Simulation summary

A sheet of Al3B5N5P3 (Cm) (1 layer) was studied in LDA (remark: doubtful: it includes the strain energy of another functional's geometry), where its ΔHf equals -0.73 eV/atom.
Within PBEsol, CdHgS2 (P3m1) is found to have a ΔHf of -0.42 eV/atom.
AlZn3Zr4 (P4/mmm) was studied in r²SCAN, where its ΔHf equals -0.34 eV/atom.
Ta3Al2C (P4132) was studied in r²SCAN, where its ΔHf equals -0.55 eV/atom.
VZr2Si2 (P4/mbm) was studied in r²SCAN, where its ΔHf equals -0.81 eV/atom.
Within HSE06, Al4InP5 (I-4) is found to have a ΔHf of -0.65 eV/atom.
Zr2CrN3 (Immm) was studied in OFR2 (remark: doubtful: it includes the strain energy of another functional's geometry), where its ΔHf equals -1.51 eV/atom.
Within PBEsol, RuCrNb2 (P4/mmm) is found to have a ΔHf of -0.17 eV/atom.
Within HSE06, PtCoFe2 (I-4m2) (remark: doubtful: it includes the strain energy of another functional's geometry) is found to have a ΔHf of -0.24 eV/atom.
SnNaF2Br (P21/m) was studied in r²SCAN, where its ΔHf equals -2.21 eV/atom.
Within r²SCAN, BaLi2GeO4 (I-42m) is found to have a ΔHf of -2.37 eV/atom.
Within PBEsol, Ti4Mo4C3N5 (P3m1) is found to have a ΔHf of -0.84 eV/atom.
Within PBEsol, Pd2SeS3 (P21) is found to have a ΔHf of -0.32 eV/atom.
InAg2CuBa (I4mm) was studied in PET-OMat-S (machine-learned potential), where its ΔHf equals -0.17 eV/atom.
Within MS0, NaICl2 (P63/mmc) (remark: doubtful: it includes the strain energy of another functional's geometry) is found to have a ΔHf of -1.13 eV/atom.
BiGaPt2Hf2 (I-42d) was studied in PET-OMAD-S (machine-learned potential), where its ΔHf equals -0.81 eV/atom.